Simulation summary

Crystal, Space group, Theory, Result
cubic Ba2VH6, "Fm-3m, no. 225", r²SCAN, current spin polarization along the optimal direction 0.0 %; largest altermagnetic splitting between spin-up and spin-down bands 0.00 eV; average altermagnetic spin splitting 0.000 eV
LiAgCr2S4, Cm, r²SCAN, calculated Eg 0.98 eV